{"formula": "single Sr atom on suspended single-layer 1H-MoSe2 with one V_Se in the top face", "case": "where it lands from above, in a periodic sheet of 80 atoms", "xc": "r²SCAN+rVV10", "highest filled level relative to the vacuum (on the atom's side) [eV]": -4.51, "lowest empty level relative to the vacuum (on the atom's side) [eV]": -3.62}
{"formula": "one Cd atom on free-standing monolayer 1H-WS2 with a vacancy of one W and all its six S neighbours", "case": "where it lands, in a periodic sheet of 74 atoms", "xc": "HSE06+rVV10 on r²SCAN+rVV10 geometries", "highest filled level relative to the vacuum (on the atom's side) [eV]": -5.98, "lowest empty level relative to the vacuum (on the atom's side) [eV]": -5.55}